Calculations on B substituting for C (site 1 of 4) in Nb2CN (Pm) (12.5% B) with r²SCAN yield a density of states within about 0.4 eV of the Fermi level of 0.336 states/eV per atom.

With PBE, we obtain for Ge2SiC (P3m1) a density of states within about 0.4 eV of the Fermi level of 0.162 states/eV per atom.

With LDA, we obtain for a substitutional phosphorus impurity at the sulfur site in TaMoS2Se2 (P-6m2) (1 in every 8 substituted) a density of states within about 0.4 eV of the Fermi level of 0.419 states/eV per atom.

With PBEsol, we obtain for a substitutional antimony impurity at the tin site in SrSnP (P4/nmm) (25% Sb doping) (remark: doubtful) a density of states within about 0.4 eV of the Fermi level of 0.271 states/eV per atom.

Calculations on a neutral silicon vacancy (7-fold site) in TiNiSi4 (R-3m) (calculated in a cell of 24 atoms) with LAK yield a density of states within about 0.4 eV of the Fermi level of 0.390 states/eV per atom.

With MS2, we obtain for ordered Hf1.5Zr0.5CN (Pmm2) a density of states within about 0.4 eV of the Fermi level of 0.194 states/eV per atom.

Calculations on a substitutional nitrogen impurity at the carbon site (next to 4 Sn) in ordered SnSi1.5Ge0.5C2 (Cm) (1 in every 12 substituted) with PBEsol yield a density of states within about 0.4 eV of the Fermi level of 0.167 states/eV per atom.

Calculations on a neutral F interstitial in BaCaGa4P4 (P-3m1) (30-atom cell) with r²SCAN+SOC yield a density of states within about 0.4 eV of the Fermi level of 0.099 states/eV per atom.

With WC, we obtain for NbGa3 (Fmmm) a density of states within about 0.4 eV of the Fermi level of 0.215 states/eV per atom.

With r²SCAN+SOC, we obtain for a neutral molybdenum vacancy in MoNiP (P-62m) (calculated in a cell of 27 atoms) a density of states within about 0.4 eV of the Fermi level of 0.555 states/eV per atom.

Calculations on La6GaAs (P4/mmm) with PBE yield a density of states within about 0.4 eV of the Fermi level of 1.193 states/eV per atom.

With PBE, we obtain for IrNi2Pt2Al5 (Cm) a density of states within about 0.4 eV of the Fermi level of 0.382 states/eV per atom.